DFT results

formula; case; theory; harmonic wavenumber [cm-1]; harmonic wavenumber (64-site cell, one k-point) [cm-1]; harmonic wavenumber (¹⁵N in place of ¹⁴N at the defect's N) [cm-1]
diamond cubic Si; germanium on a lattice site next to nitrogen on a lattice site, charge -1, C3v symmetry, local vibrational mode: the only one, 2-fold degenerate; r2SCAN; 683; 681; 665